According to HSE06 on r2SCAN geometries, an In atom (bonded to 5 O; to 6 O without the defect; 2.49 Å from the defect) at an O vacancy (charge +2; the missing O was bonded to 4 In; nearest metals In at 2.2 Å, In at 2.5 Å, In at 2.5 Å, In at 2.6 Å and In at 3.1 Å) in In-Ga-Zn oxide (amorphous, 4:1:1 metal atomic ratio) (remark: such values missed their lab check, which had only other elements; a learned potential made the glass) has a ¹¹⁵In C_Q of -280 MHz. At the LAK on r2SCAN geometries level, an In atom (bonded to 5 O at 2.07 to 2.25 Å) in amorphous In-Ga-O with In:Ga = 2:1 (quenched, defect-free, sample ID 6) (remark: such values missed their lab check, which had only other elements; a learned potential made the glass; the sign means little, as η is near 1) shows a ¹¹⁵In C_Q of -174 MHz. According to r²SCAN, an In atom (bonded to 7 O; to 6 O without the defect; 3.76 Å from the defect) at an O vacancy (charge 0; the missing O was bonded to 2 In and 2 Ga; nearest metals Ga at 1.5 Å, Ga at 1.7 Å, In at 2.5 Å, In at 2.7 Å and In at 3.6 Å) in amorphous In-Ga-O with In:Ga = 3:1 (remark: such values missed their lab check, which had only other elements; a learned potential made the glass) has a ¹¹⁵In C_Q of 159 MHz and an asymmetry ηQ of the quadrupole coupling tensor of 0.83. According to HSE06 on r2SCAN geometries, an In atom (bonded to 5 O; to 6 O without the defect; 3.42 Å from the defect) at an O vacancy (charge +2; the missing O was bonded to 3 In; nearest metals In at 2.1 Å, In at 2.5 Å, In at 2.8 Å, Zn at 3.0 Å and Zn at 3.3 Å) in amorphous In-Zn-O with In:Zn = 2:1 (remark: such values missed their lab check, which had only other elements; a learned potential made the glass; includes a lasting rearrangement of the glass) has a ¹¹⁵In C_Q of 214 MHz. At the HSE06 on r2SCAN geometries level, an In atom (bonded to 6 O; 3.22 Å from the defect) at an O vacancy holding one H (charge -1; as H on metal; the missing O was bonded to 2 In and 1 Ga; nearest metals Ga at 1.7 Å, In at 1.8 Å, In at 2.2 Å, Ga at 3.1 Å and Ga at 3.4 Å) in amorphous In-Ga-Zn oxide (In:Ga:Zn = 3:2:1) (remark: such values missed their lab check, which had only other elements; a learned potential made the glass; it may ionize in a larger cell; metals trap two of the electrons, and in HSE06 such forms are almost never as stable as charge +1) shows a ¹¹⁵In C_Q of -253 MHz.